Calculations on AuGe<sub>2</sub>SiP<sub>4</sub> in Fmm2, no. 42 with HSE yield a computed E<sub>gap</sub> of 0.0 eV. Calculations on Cd<sub>2</sub>Sn<sub>2</sub>Se<sub>3</sub>Te in Pm, no. 6 with SevenNet-l3i5 (machine-learned potential) (remark: doubtful: it relaxed to a cell whose proportions differ from the given one's by over 8%) yield a lowest optical phonon frequency at Γ (imaginary shown as negative) of -28.91 cm⁻¹. Calculations on HfMgB4 in P6/mmm (1 + 1 superlattice) with OFR2 yield a DOS near E<sub>F</sub> (about ±0.4 eV) of 0.134 states/eV per atom. Calculations on Ca2MgS3 in Immm with LDA yield a computed E<sub>gap</sub> of 2.3 eV.